Within rev-vdW-DF2//r2SCAN+rVV10, the reaction Al* + 3 F* + 2 SiI4(g) → Al vacancy + AlFI2(g) + 2 SiFI3(g) at a top Al atom (originally bonded to 6 F) on alpha-AlF₃ (01-12), 6-fold coordinated site (1.92 nm² cell) (remark: r2SCAN+rVV10 missed its lab check on which materials etch) is found to have an overall reaction energy per atom removed of 4.50 eV.